Simulation summary

When CoGaB2O6 (No. 148) (ferromagnetically ordered) is calculated with CAM-B3LYP, the net spin moment is 0.4 μB/atom.
We ran HSE06 on V3NP (No. 140) (remark: doubtful: it includes the strain energy of another functional's geometry) and found that its E_f is -0.9 eV/atom.
We ran PET-OMAD-S (machine-learned potential) on Ga5BP4Sb2 (No. 156) and found that its elastic constant C44 is 33.29 GPa, its Poisson's ratio (Voigt–Reuss–Hill average) is 0.300, its Vickers hardness H_V from an empirical formula is 4.942 GPa, its polycrystalline longitudinal sound velocity is 4.894 km s⁻¹, its speed of sound (shear waves, polycrystal) is 2.616 km s⁻¹ and its elastic Debye temperature θ_D is 315.2 K.
We ran AK13 on MgCuAgI4 (No. 39) and found that its calculated VBM–CBM gap is 3.1 eV.
When Ba2PdNiSb2 (No. 187) is calculated with v2-sregTM, the density of states N(E) averaged over approximately E_F ± 0.2 eV is 0.754 states/eV per atom, the spin polarisation of the electronic states near the Fermi level is -26.14 % and the largest local magnetic moment (spin contribution) is 0.257 Bohr magnetons.
When Ag6SbPSe6 (R3) (on the lattice of Ag6SbPS6) is calculated with r²SCAN, the mean distance to the closest neighbouring atom is 2.467 angstrom and the average of the 4 shortest interatomic distances from the Se site is 2.604 angstrom.
We ran PBEsol on W2Ta3Ni (No. 123) and found that its V/N is 16 Å^3/atom.
We ran r²SCAN on TiPtAl2 (No. 123) (at the lattice parameters of TiNiAl2) and found that its mean distance to the closest neighbouring atom is 2.608 angstrom and its average of the 8 shortest interatomic distances from the Pt site is 2.577 angstrom.